Calculated properties

Compound	Symmetry	System	Functional	Remark	Result
In2TeSe4	C2	-	r2SCAN+rVV10	-	energy of formation -0.47 eV/atom
trigonal Ag<sub>3</sub>GaSnO<sub>5</sub>	P31m	-	r2SCAN+rVV10	-	volume 13.3 Å³/atom
orthorhombic BaAl<sub>2</sub>Ge	Cmcm	-	r2SCAN	-	volume 25.5 Å³/atom
orthorhombic Cs<sub>4</sub>PH<sub>2</sub>I<sub>3</sub>	Fmm2	-	r2SCAN	-	density 4.07 g/cm³; energy above competing phases 6 meV/atom; cohesive energy 2.67 eV/atom
Ni2PdSnO5	Cm	-	r2SCAN+U+rVV10	-	net moment 0.00 μB/atom
monoclinic Sc<sub>2</sub>W<sub>4</sub>C<sub>3</sub>	C2/m	NM calculation	r2SCAN	-	calculated band gap 0.00 eV
orthorhombic Co<sub>2</sub>PdS<sub>4</sub>	Imma	-	PBEsol	-	shear modulus 52 GPa; Young's modulus 139 GPa
tetragonal Cs<sub>2</sub>IF	P4/nmm	(115) surface	r2SCAN	perhaps lowered by a distortion	surface energy 0.13 J/m2